{"compound": "Al8AsPSb6", "space_group": "Amm2", "method": "mBJ", "remark": "doubtful", "orientationally averaged effective hole mass (harmonic average) [m₀]": 0.383}